DFT results

Task: estimate the transition-state theory on rev-vdW-DF2//r2SCAN+rVV10 result for the reaction O-H* + Ru(tmm)(CO)3 → O-Ru(CO)3(tmm·H)* (Ru(tmm)(CO)3 = tricarbonyl(trimethylenemethane)ruthenium) at a full inhibitor layer of benzotriazole (bound by benzotriazole + OH* → C6H4N3* + H2O; 2.1 per nm²), less one molecule per cell, on amorphous SiO2 with 4.1 OH per nm² (1.45 nm² cell, gas at 10 Pa) (remark: not checked against measurements; a lower path may exist; one patch of a glass that a learned potential made; the product can fall back, so it assumes a further step that takes 1 s; the reference layer relaxed to a lower form; the slab has a lower form; with estimated vibrations).
Answer: lg(r<sub>net</sub> / s⁻¹) per site, competing pathways excluded, T = 150 °C -11.3, lg(r<sub>net</sub> / s⁻¹) per site, competing pathways excluded, T = 250 °C -9.7 and lg(r<sub>net</sub> / s⁻¹) per site, competing pathways excluded, T = 350 °C -10.3

Q: What does transition-state theory on r2SCAN+rVV10 give for the reaction O-[C5H13O2Si]* + MoO2Cl2 → O-MoO2Cl* + [C5H13O2Si]Cl* at a full inhibitor layer of trimethoxy(propyl)silane (bound by Si(nPr)(OMe)3 + H* → SiC5H13O2* + CH4O; 2.5 per nm²), less one molecule per cell, on amorphous HfO<sub>2</sub> film surface with an areal OH density of 6.7/nm² (1.19 nm² slab cell, gas phase at 10 Pa) (remark: not checked against measurements; one patch of a glass that a learned potential made; the product can fall back, so it assumes a further step that takes 1 s; with estimated vibrations)?
A: The lg(r<sub>net</sub> / s⁻¹) per site, competing pathways excluded, T = 250 °C is -7.3, the lg(r<sub>net</sub> / s⁻¹) per site, competing pathways excluded, T = 400 °C is -7.5 and the lg(r<sub>net</sub> / s⁻¹) per site, competing pathways excluded, T = 550 °C is -8.6.

Q: What does transition-state theory on r2SCAN+rVV10 give for the reaction Ru(EtCp)2 → Ru(EtCp)* + EtCp* (Ru(EtCp)2 = bis(ethylcyclopentadienyl)ruthenium) at a full inhibitor layer of pyridine (bound by pyridine → C5H4N* + ½ H2; 4.7 per nm²) on pristine W(110) (1.48 nm² slab cell, gas phase at 10 Pa) (remark: not checked against measurements; from a constrained structure, not a true saddle; the final products' energy is unknown; the inhibitors move aside, over an unknown barrier; with estimated vibrations)?
A: The lg(r<sub>net</sub> / s⁻¹) per site, competing pathways excluded, T = 150 °C is -92.2, the lg(r<sub>net</sub> / s⁻¹) per site, competing pathways excluded, T = 250 °C is -74.9 and the lg(r<sub>net</sub> / s⁻¹) per site, competing pathways excluded, T = 350 °C is -63.2.

Task: estimate the transition-state theory on r2SCAN+rVV10 result for the reaction [C5H4N]* + Ru(PhEt)(Et-chd) → [C5H4N]Ru(PhEt)* + Et-chd (Ru(PhEt)(Et-chd) = (1-ethyl-1,4-cyclohexadiene)(ethylbenzene)ruthenium) at a full inhibitor layer of pyridine (bound by pyridine → C5H4N* + ½ H2; 4.5 per nm²) on bare TiN(100) surface (1.78 nm² slab cell, gas phase at 10 Pa) (remark: not checked against measurements; from a constrained structure, not a true saddle; its electronic state is in doubt; the final products' energy is unknown; with estimated vibrations).
Answer: lg(r<sub>net</sub> / s⁻¹) per site, competing pathways excluded, T = 150 °C -67.7, lg(r<sub>net</sub> / s⁻¹) per site, competing pathways excluded, T = 250 °C -55.0 and lg(r<sub>net</sub> / s⁻¹) per site, competing pathways excluded, T = 350 °C -46.4

Q: What does transition-state theory on optB88-vdW//r2SCAN+rVV10 give for the reaction HfI4 → HfI3* + I* at a full inhibitor layer of acetylacetone (enol) (bound by Hacac → C5H7O2* + ½ H2; 2.5 per nm²) on bare Ru(0001) (1.57 nm² cell, gas at 10 Pa) (remark: not checked against measurements; from a constrained structure, not a true saddle; other bonds change too; the inhibitors move aside, over an unknown barrier; the product can fall back, so it assumes a further step that takes 1 s; with estimated vibrations)?
A: The lg(r<sub>net</sub> / s⁻¹) per site, competing pathways excluded, T = 150 °C is 4.0, the lg(r<sub>net</sub> / s⁻¹) per site, competing pathways excluded, T = 250 °C is 3.9 and the lg(r<sub>net</sub> / s⁻¹) per site, competing pathways excluded, T = 350 °C is 2.8.

Task: estimate the transition-state theory on HSE06-D3(BJ)//r2SCAN+rVV10 result for the reaction O-H* + MoO2Cl2 → O-MoO2Cl* + HCl at a full inhibitor layer of trichloro(propyl)silane (bound by Si(nPr)Cl3 + H* → SiC3H7Cl2* + HCl; 2.7 per nm²) on amorphous Al<sub>2</sub>O<sub>3</sub> film surface with an areal OH density of 7.2/nm² (1.11 nm² slab cell, gas phase at 10 Pa) (remark: not checked against measurements; from a constrained structure, not a true saddle; one patch of a glass that a learned potential made; the separated products may be too high; the slab has a lower form; with estimated vibrations).
Answer: lg(r<sub>net</sub> / s⁻¹) per site, competing pathways excluded, T = 250 °C -4.3, lg(r<sub>net</sub> / s⁻¹) per site, competing pathways excluded, T = 400 °C -3.6 and lg(r<sub>net</sub> / s⁻¹) per site, competing pathways excluded, T = 550 °C -3.1

Task: estimate the transition-state theory on ωB97M-V//r2SCAN+rVV10 result for the reaction N-H* + Hf(NEtMe)4 → N-Hf(NEtMe)3* + HNEtMe (Hf(NEtMe)4 = tetrakis(ethylmethylamido)hafnium) at a full inhibitor layer of acetylacetone (enol) (bound by Hacac + NH2* → C5H7O2* + NH3; 3.4 per nm²), less one molecule per cell, on amorphous Si<sub>3</sub>N<sub>4</sub> with surface densities of 4.3 NH<sub>2</sub> and 4.3 NH per nm² (1.16 nm² slab cell, gas phase at 10 Pa) (remark: not checked against measurements; crowded by its periodic images; from a constrained structure, not a true saddle; its edge-sharing tetrahedra may be unusually reactive; one patch of a glass that a learned potential made; the slab has a lower form; with estimated vibrations).
Answer: lg(r<sub>net</sub> / s⁻¹) per site, competing pathways excluded, T = 150 °C -20.4, lg(r<sub>net</sub> / s⁻¹) per site, competing pathways excluded, T = 250 °C -17.4 and lg(r<sub>net</sub> / s⁻¹) per site, competing pathways excluded, T = 350 °C -15.3

Q: What does transition-state theory on rev-vdW-DF2//r2SCAN+rVV10 give for the reaction MoO2Br2 → MoO2Br* + Br* at a full inhibitor layer of (dimethylamino)trimethylsilane (bound by SiMe3(NMe2) → SiC5H14N* + ½ H2; 2.0 per nm²), less one molecule per cell, on bare Mo(110) (1.54 nm² cell, gas at 10 Pa) (remark: not checked against measurements; an upper limit; other bonds change too; with estimated vibrations)?
A: The lg(r<sub>net</sub> / s⁻¹) per site, competing pathways excluded, T = 250 °C is 4.1, the lg(r<sub>net</sub> / s⁻¹) per site, competing pathways excluded, T = 400 °C is 4.1 and the lg(r<sub>net</sub> / s⁻¹) per site, competing pathways excluded, T = 550 °C is 4.0.